First-principles data

[r²SCAN+U] yttrium ruthenate pyrochlore: calculated band-gap energy = 1.49 eV
[r²SCAN+rVV10] CdAs2 (cadmium diarsenide) in I4122: volume per atom = 24.9 Å³/atom
[r²SCAN+rVV10] Ti2Si2O7 in C2/m: ρ = 3.63 g/cm3, formation energy ΔEcp relative to the most competing phases = 45 meV/atom, E_coh per atom = 6.68 eV/atom
[r²SCAN+rVV10] Tb4Sb3Te in Pm-3m, neutral missing Te atom (remark: 4f moments left out): change in total cell magnetization due to one vacancy = 0.00 μ_B
[r²SCAN] NdVO3 in Pnma (remark: without LO-TO splitting): maximum zone-center phonon frequency (no LO-TO splitting) = 632 cm^-1
[the study of a defect (r²SCAN, along one configuration coordinate)] Mg6NiO8 in Fm-3m, Ga atom occupying a Ni lattice site: full width at half height of the defect luminescence band at 300 K = 0.54 eV, HR factor of the defect = 11.3
[r²SCAN] Ag8BiMg16Ga7Te32 in I-42m, (100) surface: E_surf = 0.80 J/m2
[r²SCAN] PbZr2O2 in I4/mmm: ρ = 8.59 g/cm3, formation energy ΔEcp relative to the most competing phases = 106 meV/atom, E_coh per atom = 6.24 eV/atom, electronic density of states at the Fermi level N(EF) = 0.48 per eV per atom
[r²SCAN] HfGe in Pnma, no spin: volume per atom = 18.1 Å³/atom
[r²SCAN] Zr2Co2Zn in P4/mbm: compression modulus = 124 GPa
[r²SCAN+rVV10] CaLa2S4 in I-42d: volume per atom = 23.2 Å³/atom
[r²SCAN+rVV10, without spin-orbit coupling, averaged at 300 K, over all directions] CdGa4As4S in R3m: average hole effective mass = 0.53 m_0